Calculated properties

Q: What does r2SCAN+U give for Mn$_{7}$Sn(PO$_{4}$)$_{12}$ (No. 1)?
A: The per-atom electron population of the occupied Mn(3d) states is 4.7, the mean energy of the filled manganese 3d states measured from the Fermi level is -4.27 eV, the per-atom electron population of the occupied Sn(5s) states is 0.6, the mean energy of the filled tin 5s states measured from the Fermi level is -8.47 eV, the per-atom electron population of the occupied Sn(5p) states is 0.9 and the mean energy of the filled tin 5p states measured from the Fermi level is -5.83 eV.